formula; symmetry; case; theory; remark; E_form [eV]
Zr4ZnO2; P21/m, No. 11; neutral Zr(Zn), relative to the pure elements, supercell of 28 atoms; r2SCAN+SOC; doubtful: it includes the strain energy of another functional's geometry; 2.35
InGa4Al2N7; Cm, No. 8; neutral V(N) (site 3 of 7), relative to the pure elements, supercell of 42 atoms; hybrid DFT (HSE06); doubtful: it includes the strain energy of another functional's geometry; 3.51
Mg3Cd2HgS6; Cm; neutral S vacancy (site 2 of 6), 36-atom cell, from the pure elements; DFT (LDA); doubtful: it includes the strain energy of another functional's geometry; 2.64
CrMn2Co; P4/mmm; neutral Mn-on-Cr antisite, 32-atom cell, from the pure elements; DFT-PBEsol; doubtful; 0.17
Au3Cu5Sn8; P3m1; neutral Cu vacancy (site 4 of 5), 48-atom cell, from the pure elements; DFT-PBEsol; -; 0.42
NbTeBr3; P2/c; neutral Nb vacancy, 40-atom cell, from the pure elements; r2SCAN+D3(BJ); -; 3.91
IrPt2S6; C2/m, No. 12; neutral V(S) (next to 3 Pt), relative to the pure elements, supercell of 27 atoms; SevenNet-l3i5 (machine-learned potential); doubtful: it includes the strain energy of another functional's geometry; 1.02
HfSnTe4; Cmc21, No. 36; neutral Xe(i), relative to the pure elements, supercell of 36 atoms; optB88-vdW; doubtful: it includes the strain energy of another functional's geometry; 3.04
Ge9Si2C; P3m1, No. 156; neutral V(Ge) (site 7 of 9), relative to the pure elements, supercell of 48 atoms; BEEF-vdW; doubtful: it includes the strain energy of another functional's geometry; 1.35
ZrRhAs; F-43m, No. 216; neutral V(Zr), relative to the pure elements, supercell of 24 atoms; AM05; doubtful: it includes the strain energy of another functional's geometry; 5.04
La3Y2LuO9; P3m1, No. 156; neutral Lu(Y) (site 1 of 2), relative to the pure elements, supercell of 30 atoms; hybrid DFT (HSE06); doubtful: it includes the strain energy of another functional's geometry; 0.22
ScPdP; P31m, No. 157; neutral V(P) (next to 6 Pd and 3 Sc), relative to the pure elements, supercell of 27 atoms; DFT (r2SCAN); -; 2.05